ordered Hf$_{0.5}$Zr$_{0.5}$O$_2$ in #7, La on the Zr site (La$_{\mathrm{Zr}}$), polar orthorhombic phase, Hf and Zr in alternate (001) planes, charge +1, spin 1, about C1 symmetry, nucleus: O with 1 O at 2.08 Å, 2 Hf at 2.20 to 2.31 Å and 2 Zr at 2.22 to 2.27 Å, 6.4 Å from the atom with the most spin by DD-PBE0 on HSE06 geometries (remark: a lower, rearranged state exists; the defect's images may have set the spin's place) → ¹⁷O isotropic hyperfine coupling constant -33.3 MHz, anisotropic part b of the ¹⁷O hyperfine interaction (A∥ = a$_{iso}$ + 2b) -31.9 MHz, ¹⁷O quadrupolar coupling constant C$_Q$ -6.26 MHz, local spin population from Voronoi analysis 0.391 electrons
wurtzite-structure AlN, (0001) film at -2% biaxial strain, lowest unconstrained path found for polarization reversal in 48 formula units by r2SCAN+rVV10 (remark: not checked against measurements) → ferroelectric switching barrier 106.1 meV per formula unit
gaseous AlCl(OMe), name: chloro(methoxo)aluminium by ωB97X-D3(BJ) → net atomic charge of aluminum in the Hirshfeld scheme 0.47 e, net atomic charge of chlorine in the Hirshfeld scheme -0.23 e, charge on the MeO ligand from Hirshfeld population analysis -0.25 e, Hirshfeld atomic spin population of aluminum 0.84, Hirshfeld atomic spin population of chlorine 0.10, sum of Hirshfeld atomic spin populations over the methoxo ligand 0.06
the gas-phase dissociative electron attachment e⁻ + AgCl(PH3) → Ag(PH3)⁻ (as loosely held pieces) + Cl by B2GP-PLYP-D3(BJ)//ωB97X-D3(BJ) (remark: not checked against measurements) → thermochemical threshold E$_{th}$(0 K) 3.20 eV